Computed values

theta-Al2O3 (space group C2/m), Mg on Al's site next to a vacancy of Al, charge -1, spin 3/2, on the Al site with 4 O at a mean 1.77 Å and the Al site with 6 O at a mean 1.93 Å, about Cs symmetry, nucleus: Al with 6 O at 1.82 to 1.95 Å, 4.78 Å from the atom with the most spin, mean of 2 alike / DD-PBE0 on HSE06 geometries (remark: the ground state is unsure; the isotropic part lacks core polarization) / ²⁷Al Fermi contact coupling A_iso -13.6 MHz / b(²⁷Al) = (A_∥ − A_iso)/2 0.55 MHz
Si vacancy near the Al2O3/4H-SiC(0001) interface, 1.4 Å into the 4H-SiC from interface 2, the C face, (000-1), of 4H-SiC against Al2O3, at a site bonded to 4 C, Fermi level at the VBM of 4H-SiC, against Si / r²SCAN (remark: one site in one model; the defect moves or rebonds away from this site; not checked against measurements) / formation energy for a defect charge of +1 1.58 eV / formation energy for a defect charge of 0 3.82 eV
bare rutile-phase SnO2 (110) substrate, C atom (in C2H3O2; bonded to 2 O and C) of reacted acetic acid (split into C2H3O2 (on Sn) and H (on O)), surface coverage 0.78 nm⁻² / r2SCAN ΔSCF on r2SCAN+rVV10 geometries (remark: not checked against measurements; other products may be lower; less sure, as electrons probably drifted into a level that the hole pulls down) / ΔE_B(C 1s) relative to C coordinated by 2 O and one C in AcOH gas 0.02 eV / ΔBE_final-state(C 1s) vs. C bonded to 2 O and C in AcOH(g) -1.97 eV
the reactant complex of the gas-phase protolysis Pt(NH2)F5 + NH3 → Pt(NH2)2F4 + HF, triplet / PBE0-D3(BJ)//ωB97X-D3(BJ) (remark: not checked against measurements; strong spin-orbit coupling is left out) / 298 K enthalpy referenced to the isolated reactants -111.9 kJ/mol
cubic boron nitride, C_B–O_N center, charge -1, spin 1/2, about Cs symmetry, nucleus: B with 1 O at 1.52 Å, 2 N at 1.57 Å and 1 C at 1.58 Å, 1.58 Å from the atom with the most spin / r2SCAN on HSE06 geometries (remark: in a test radical the isotropic part was over 25% off the all-electron value) / ¹¹B Fermi contact term A_iso -17.9 MHz / ¹¹B anisotropic hyperfine constant b (A∥ = a + 2b) -1.42 MHz
cubic diamond (carbon), Al_C–Mg_C center, q = +1, S = 1, approx. C3v / PBEsol on HSE06 geometries (remark: such values missed their lab check; not corrected for spin contamination) / ZFS parameter D (spin-spin only) 2022 MHz / magnitude of the zero-field splitting parameter E (spin-spin contribution only) 0.00 MHz
one Pb adatom on free-standing monolayer h-BN with a four-atom hole (one N and its three neighbours) whose 6 rim atoms are replaced by O, relaxed adsorbed position, 68 atoms per periodic cell of the sheet / r2SCAN+rVV10 / highest occupied level relative to vacuum on the atom side -3.52 eV / ε_LUMO relative to E_vac on the atom's side -2.36 eV
a-InGaZnO (In:Ga:Zn = 1:1:4), 13 O atoms (those within 4 Å of the defect) at an O vacancy holding one H (charge +1; as H on metal; the missing O was bonded to 2 In and 2 Zn; nearest metals In at 1.9 Å, Zn at 2.0 Å, Zn at 2.2 Å, In at 3.0 Å and Ga at 3.0 Å) / r²SCAN (remark: not checked against measurements; a learned potential made the glass; without the cell's charged background, about 0.2 eV higher per unit of positive charge) / average O 1s XPS binding-energy shift (initial-state approximation, referenced to the same atoms without the defect) 0.34 eV